Simulation summary

Q: What does harmonic transition-state theory on RPBE//rev-vdW-DF2 give for the reaction TiCpCl3* + SiCl3* → TiCpCl2* + SiCl4* on Si/Ti-terminated C54-TiSi2(131) (axes a < b < c) (remark: only an estimate, as no saddle converged)?
A: The log10 of the forward rate constant in s⁻¹ (200 °C, per site at unit coverages) is 3.9, the log10 of the forward rate constant in s⁻¹ (300 °C, per site at unit coverages) is 5.4, the log10 of the forward rate constant in s⁻¹ (400 °C, per site at unit coverages) is 6.4 and the log10 of the backward rate constant in s⁻¹ (300 °C, per site at unit coverages) is 9.7.

Q: What does r²SCAN-D4//ωB97X-D3(BJ) give for the gas-phase silylation Rh(hfac)(CO)2 + SiH2Cl2 → Rh(SiHCl2)(CO)2 + Hhfac (Hhfac: hexafluoroacetylacetone (enol), hfac: hexafluoroacetylacetonate) (remark: not checked against measurements; an atom bridges the metal and another atom in the product)?
A: The reaction enthalpy at 298 K is 102.0 kJ/mol.

Task: estimate the r²SCAN on r²SCAN+rVV10 geometries result for intact adsorbed N2H4 on hydroxylated anatase TiO₂(001) slab with 4.7 terminally bound OH per nm² of surface (areal coverage of 0.78 per square nanometer) (remark: the real surface's full reconstruction is left out).
Answer: shift of the vacuum level by the adsorbate (relative to the adsorbate-free surface) -0.88 eV

Q: What does DD-PBE0 on HSE06 geometries give for indium-site tungsten in InGaZnO₄ [P2/m, No. 10] (Ga and Zn ordered in rows, charge +1, spin 1, on the In site with 6 O at a mean 2.19 Å, about C2h symmetry, nucleus: O with 1 W at 2.02 Å, 1 Zn at 2.04 Å and 2 In at 2.19 to 2.25 Å, 2.02 Å from the atom with the most spin, mean of 4 alike) (remark: sensitive to the k-mesh)?
A: The isotropic ¹⁷O hyperfine coupling a is -0.85 MHz, the axial ¹⁷O hyperfine coupling b (A∥ = a + 2b) is -2.71 MHz, the quadrupole coupling eQVzz/h of ¹⁷O is 0.66 MHz and the net spin on the atom (in its Voronoi cell) is 0.049 electrons.

Task: estimate the HSE06 on r²SCAN geometries result for an In atom (bonded to 5 O at 2.02 to 2.27 Å) in amorphous oxide with a metal composition of In:Ga:Zn = 10:1:1 (pristine structure from quench run 6) (remark: such values missed their lab check, which had only other elements; a learned potential made the glass).
Answer: quadrupole coupling C_Q of ¹¹⁵In -113 MHz

Task: estimate the r2SCAN result for CuBe [Pm3̄m, No. 221] (tensile loading in the [110] direction, uniaxial stress state) (remark: past the first instability in r2SCAN).
Answer: true tensile stress (at 22.5% tensile strain) 31.6 GPa and true tensile stress (at 25% tensile strain) 30.6 GPa

Q: What does PBEsol on HSE06 geometries give for zirconium-site scandium complexed with oxygen-site nitrogen in m-ZrO₂ (charge +1, spin 1/2, on the O site with 3 Zr at a mean 2.09 Å, about C1 symmetry, nucleus: N with 1 O at 1.38 Å, 1 Sc at 2.13 Å and 1 Zr at 2.25 Å, part of the defect and with the most spin)?
A: The isotropic ¹⁴N hyperfine coupling a is 20.3 MHz, the axial ¹⁴N hyperfine coupling b (A∥ = a + 2b) is 35.7 MHz, the quadrupole coupling eQVzz/h of ¹⁴N is -6.68 MHz and the net spin on the atom (in its Voronoi cell) is 0.712 electrons.

Task: estimate the r²SCAN+rVV10 result for a C atom (in C4H10NSi; bonded to 3 H and N; one of 2 alike) of reacted SiMe2(NMe2)2 (split into C4H10NSi (on Ti), 2 × H (on Ti) and C2H6N (on Ti)) on Ti(0001) (clean surface) (areal coverage of 0.84 per square nanometer) (remark: other products may be lower).
Answer: shortest bond length C-H 1.09 Å, longest bond length C-H 1.10 Å, bond length C-N 1.45 Å and height above the adsorbate-free surface's top heavy atom 4.0 Å

Task: estimate the HSE06 on r²SCAN geometries result for an O atom (bonded to 1 In, 1 Ga and 1 Zn at 1.85 to 2.17 Å) in amorphous oxide with a metal composition of In:Ga:Zn = 3:2:1 (pristine structure from quench run 4) (remark: such values missed their lab check; a learned potential made the glass).
Answer: quadrupole coupling C_Q of ¹⁷O 5.76 MHz

Task: estimate the PBE0-D3(BJ) on a saddle from the learned potential OrbMol-v2 result for the formation of Pt(CH₃)₂Cl₂(CO)₂ from Pt(CH₃)₂(CO)₂ and Cl₂ by gas-phase oxidative addition (remark: not checked against measurements; DFT didn't confirm this saddle).
Answer: transition-state electronic energy relative to the separated reactants (singlet path) 102.8 kJ/mol

Task: estimate the r2SCAN result for an O atom (bonded to 2 In and 2 Zn at 2.12 to 2.14 Å) in amorphous oxide with a metal composition of In:Ga:Zn = 3:1:1 (pristine structure from quench run 8) (remark: such values missed their lab check; a learned potential made the glass).
Answer: quadrupole coupling C_Q of ¹⁷O 2.55 MHz and field-gradient asymmetry η 0.28

Task: estimate the RPBE on r²SCAN geometries result for Sb on Nb's site in NbAl3 [I4/mmm] (remark: not checked against measurements).
Answer: solution energy (against bulk Sb and bulk Nb) 4.85 eV

Q: What does PBEsol give for He on an interstitial site at the 90° (edge) 1/2⟨110⟩ dislocation in Au [Fm3̄m, No. 225] (b = 1/2⟨110⟩, ξ ∥ ⟨112⟩, (111) glide plane, defect repeated periodically every 10.0 Å along the line)?
A: The distance from He to its nearest atom (at the core) is 2.23 Å, the Löwdin charge of He (at the core) is 0.03 e, the distance of its best site from the core's centre is 4.3 Å and the excess Voronoi volume of its best site in the clean core is 3.4 %.

Q: What does LAK ΔSCF on r²SCAN geometries give for an O atom (neighbours Ga at 1.88 Å (which has 4 O), Ga at 1.93 Å (4 O), Ga at 1.95 Å (4 O); 2.36 Å from the defect) at an O vacancy holding one H (charge +1; as H on metal; the missing O was bonded to 2 In and 2 Ga; nearest metals Ga at 2.1 Å, In at 2.2 Å, Ga at 2.4 Å, In at 2.9 Å and In at 3.4 Å) in amorphous ternary oxide containing indium and gallium in a mole ratio of 1 to 1 (remark: not checked against measurements; a learned potential made the glass; the structure isn't a minimum in HSE06; without the cell's charged background, about 0.2 eV higher per unit of positive charge)?
A: The core-level O 1s binding-energy shift (relative to its element's mean in the defect-free film) is 1.34 eV.

Q: What does PBEsol on rescaled r²SCAN geometries give for P trapped at a vacancy of Ta in TaSi2 [P6222] (P next to 7 Si and 2 Ta, including the vacancy's formation, P taken from PH3 with release of H2, removed Ta referred to the pure element) (remark: not checked against measurements)?
A: The solution energy (without zero-point energy) is 3.98 eV and the solution energy (with zero-point energy from r2SCAN) is 3.79 eV.

Q: What does r2SCAN give for titanium-doped tetragonal-phase Hf₀.₂₅Zr₀.₇₅O₂ (P42/nmc), doping level 6.25% of cation sites (zero pressure, one Zr₂₃Hf₇Ti₂O₆₄ SQS) (remark: not checked against measurements)?
A: The shortest edge of the pseudocubic cell is 5.075 Å, the middle edge of the pseudocubic cell is 5.077 Å and the longest edge of the pseudocubic cell is 5.232 Å.